Calculated properties

compound & space group & case & theory & E_strain [meV/atom] & applied uniaxial stress (σ > 0 for tension) [GPa] \\
\hline
alpha-SnO & P4/nmm, tetragonal & -1% axial strain in the [110] direction & optB88-vdW & 0.926 & -1.542 \\
Si₄C₃Ge & I4̄2m, tetragonal & +1% axial strain in the [110] direction & DFT-PBEsol & 1.164 & 3.057 \\